DFT results

| compound | space group | theory | heat of formation [eV per atom] |
|---|---|---|---|
| hexagonal ScIrGe | #189 | r2SCAN | -1.03 |
| reedmergnerite (NaSi$_{3}$BO$_{8}$) | - | r2SCAN | -2.86 |
| tetragonal Na$_{8}$BeAl$_{4}$Si$_{7}$O$_{24}$Cl$_{2}$ | #81 | r2SCAN | -2.82 |
| CaAlO(BO3) | Ccc2 | r2SCAN | -3.15 |
| tetragonal Al$_{4}$SnSb$_{2}$Te | #121 | r2SCAN+rVV10 | -0.19 |
| tetragonal Ti$_{2}$SiAs$_{3}$ | #115 | r2SCAN | -0.67 |
| KScO2 | R-3m | r2SCAN | -3.02 |
| orthorhombic MgNi$_{5}$As$_{2}$ | #71 | r2SCAN | -0.25 |
| B1 YbTe | - | r2SCAN | -1.83 |
| triclinic K$_{4}$Pd(PO$_{4}$)$_{2}$ | #2 | r2SCAN+rVV10 | -2.23 |
| EuAl2S4 | Cccm | r2SCAN | -1.66 |
| orthorhombic Al$_{9}$Si$_{2}$O$_{16}$(BO$_{3}$) | #31 | r2SCAN0 | -3.27 |